Computed values

* Fe2W2O9 in No. 87: DFT-PBE highest magnetic moment on any atom 3.35 Bohr magnetons, magnetic polarization J 0.00 T, energy by which FM order is favored over the best competing order -356 meV per magnetic atom